Simulation summary

Ca2Eu2P2O [I4/mmm] by r2SCAN => distance between the nearest calcium and oxygen atoms 2.26 Å, distance between the nearest europium and oxygen atoms 2.70 Å, distance between the nearest europium and phosphorus atoms 3.01 Å
CsRbSe3 [Cmc21] by r2SCAN+rVV10 => closest Se–Se contact distance 2.38 Å, distance between the nearest rubidium and selenium atoms 3.42 Å, distance between the nearest cesium and selenium atoms 3.58 Å
C19H13N3 [P-1] by r2SCAN+rVV10 => distance between the nearest carbon and hydrogen atoms 1.08 Å, closest C–C contact distance 1.22 Å, closest N–N contact distance 1.30 Å, distance between the nearest carbon and nitrogen atoms 1.34 Å
barium gold silicide BaAuSi3 [I4mm] by r2SCAN => distance between the nearest gold and silicon atoms 2.54 Å, closest Si–Si contact distance 2.57 Å, distance between the nearest barium and silicon atoms 3.34 Å
AgBr2ClNa2 [I4/mmm] by r2SCAN+rVV10 => distance between the nearest sodium and chlorine atoms 2.71 Å, distance between the nearest silver and bromine atoms 2.79 Å
PdTeICl [P-1] by r2SCAN+rVV10 => distance between the nearest tellurium and chlorine atoms 2.50 Å, distance between the nearest palladium and tellurium atoms 2.59 Å, distance between the nearest palladium and iodine atoms 2.72 Å
Y4RuRh [C2/c] by r2SCAN => distance between the nearest yttrium and rhodium atoms 2.82 Å, distance between the nearest yttrium and ruthenium atoms 2.82 Å
intermetallic Sr5Bi2 [C2/c] by r2SCAN+rVV10 => distance between the nearest strontium and bismuth atoms 3.37 Å